First-principles data

With RPBE//r2SCAN+rVV10, we obtain for the reaction O-H* + SiCl4 → O-SiCl3* + HCl (first ligand exchange) on α-Al2O3(0001), chlorinated, with terminal Cl and bridging OH coverages of 5.1 and 5.1 nm⁻² (cell area 1.37 nm²) (remark: not checked against measurements) an energy of adsorption of the unreacted species (exothermic taken as negative) of 0.11 eV, an overall reaction energy ΔE (isolated reactants → isolated products) of 2.81 eV, a final-state energy with the by-product desorbed, referenced to the isolated reactants (best site found) of 3.62 eV, a relative energy of the adsorbed product state before desorption (separated reactants = 0) of 2.87 eV and an E_des of the gas-phase product of -0.06 eV.
With optB86b-vdW on r2SCAN geometries, we obtain for a substitutional iron impurity at the carbon site in TiC (Fm-3m) (chemical-potential range limited by precipitation of the pure elements or by vacancies forming spontaneously, without other compounds as competing phases) (remark: not checked against measurements) a defect formation energy of dissolved Fe, Ti-rich chemical potentials, bulk Fe reference of 3.71 eV and a defect formation energy of dissolved Fe, C-rich chemical potentials, bulk Fe reference of 4.57 eV.
With r2SCAN+rVV10, we obtain for layered hexagonal AlN co-doped with 12.5 cat% Ga and 12.5 cat% Y, held flat (fully relaxed, single Al36Ga6Y6N48 SQS) (remark: not checked against measurements) a relative energy with respect to the wurtzite phase of 243.7 meV per formula unit.
With LAK on r2SCAN geometries, we obtain for an H on metal at an O vacancy holding one H (charge -1; with two electrons trapped on metals) in amorphous ternary oxide containing indium and gallium in a mole ratio of 2 to 1 (remark: such values missed their lab check, which had only other elements; a learned potential made the glass; most sites may ionize in a larger cell; some sites aren't minima in HSE06; some sites include a lasting rearrangement of the glass; most sites are probably less stable than at charge +1) a ²H nuclear quadrupole coupling constant C_Q (mean absolute value, 23 sites) of 0.067 MHz, a lowest absolute value of C_Q(²H) across 23 sites of 0.032 MHz, a max abs(C_Q) for ²H over 23 sites of 0.098 MHz, a standard deviation (1σ) of the magnitude of the ²H quadrupolar coupling constant C_Q over 23 sites of 0.020 MHz, a mean magnitude of the nuclear quadrupole coupling constant C_Q of ²H over the 8 sites bonded to 2 In of 0.057 MHz and a ²H NQCC magnitude abs(C_Q), averaged over the 11 sites where it is bonded to 1 In and 1 Ga of 0.079 MHz.
With transition-state theory with Eckart tunneling on ωB97M-V//ωB97X-D3(BJ) (ωB97X-V for some structures), we obtain for the gas-phase ligand exchange Ru(acac)2(CO)2 + AlH3 → RuH(acac)(CO)2 + AlH2(acac) (acac: acetylacetonate) (remark: not checked against measurements; one step's saddle wasn't found in DFT; overstated, as the saddle lies below the reactants) a log10 k at 100 °C (high-pressure limit, k in cm³ molecule⁻¹ s⁻¹) of -9.4, a log10 k at 200 °C (high-pressure limit, k in cm³ molecule⁻¹ s⁻¹) of -9.5, a log10 k at 300 °C (high-pressure limit, k in cm³ molecule⁻¹ s⁻¹) of -9.9 and a log10 k at 400 °C (high-pressure limit, k in cm³ molecule⁻¹ s⁻¹) of -10.3.
With DFT (PBEsol), we obtain for the tetragonal (P42/nmc) phase of Hf0.75Zr0.25O2 doped with Ca on 3.12% of cation sites, with 1.56% of the O sites vacant for charge compensation (fully relaxed, single Hf23Zr8CaO63 SQS) (remark: not checked against measurements) a mean optical dielectric constant of 5.22.
Calculations on a complex of a substitutional zirconium impurity at the silicon site and an oxygen vacancy defect in quartz (SiO2) (P3221) (total spin moment of 1 μB in the +1 charge state and 0 μB in the 0 charge state) with DFT (r2SCAN) (remark: one charge is never the lowest (negative U); such values missed their lab check) yield an emission FWHM at 0 K for electron capture in charge state +1 of 0.70 eV.
With RPBE//r2SCAN+rVV10, we obtain for the etch step *Ni + *Br → NiBr(g) (the Ni is an adatom, and takes Br from the terrace) on NiAl(110) with 1.1 Br per nm² on its terrace (0.92 nm² cell) (remark: not checked against measurements; another form of the site takes a further ligand with no barrier) an activation energy barrier of -0.02 eV and a reverse activation energy from the adsorbed products of 0.46 eV.
With hybrid DFT (HSE06), we obtain for Ti on Hf's site in HfSiO4 (I41/amd) (charge -1, spin 1/2, about D2d symmetry, nucleus: Ti with 8 O at 2.12 to 2.27 Å, part of the defect and with the most spin) (remark: transition-metal guests' couplings missed their lab check; much of the isotropic part may be the PAW potential's error; the orbital term is left out, and may be large) a smallest-magnitude principal value of the ⁴⁷Ti hyperfine tensor of 27.7 MHz, an intermediate-magnitude principal value of the ⁴⁷Ti hyperfine tensor of 27.7 MHz, a largest-magnitude principal value of the ⁴⁷Ti hyperfine tensor of 84.5 MHz and a core-polarization contribution to the ⁴⁷Ti isotropic hyperfine coupling of 64.5 MHz.
Calculations on the band of the antisymmetric Si-N stretch of NH bonded to two Si (one mode per cell) at the reacting site after the step N-H* + MoF6 → N-MoF5* + HF on β-Si3N4(0001) with 6.0 NH2 and 6.0 NH per nm² (1.5 nm² cell) with r2SCAN+rVV10 (remark: other bonds also changed, which the equation doesn't show; the product may have lower forms) yield an average length of the stretching bonds of 1.709 angstrom and a Cartesian IFC between the bonded atoms in the bond direction of 20.6 eV/Å².
Calculations on an ordered alloy with Os substituting for 1 of 16 Ru atoms in Ru (P63/mmc) (cell formula Ru15Os, SG P-6m2, charge 0, tensile axis [0001], other σij = 0) with DFT (r2SCAN) yield an energy relative to the unstrained structure at 1% tensile strain of 2.4 meV per atom, an energy relative to the unstrained structure at 2.5% tensile strain of 14.9 meV per atom, an energy relative to the unstrained structure at 5% tensile strain of 57.1 meV per atom, an energy relative to the unstrained structure at 7.5% tensile strain of 122.7 meV per atom, an energy relative to the unstrained structure at 8.8% tensile strain of 162.9 meV per atom and an energy relative to the unstrained structure at 10% tensile strain of 206.7 meV per atom.
With harmonic transition-state theory on optB88-vdW//rev-vdW-DF2, we obtain for the reaction Al(hfac)I2* → AlI2* + hfac* on Al/Cu-terminated θ-CuAl2(101) (hfac: hexafluoroacetylacetonate) (remark: the same calculation in rev-vdW-DF2 missed its lab check on barriers; DFT didn't follow the whole path) a log10 of the forward rate constant in s⁻¹ at 200 °C of 6.6, a log10 of the forward rate constant in s⁻¹ at 300 °C of 7.8, a log10 of the forward rate constant in s⁻¹ at 400 °C of 8.6 and a log10 γ at 300 °C, γ = reaction probability per gas-surface collision of 0.0.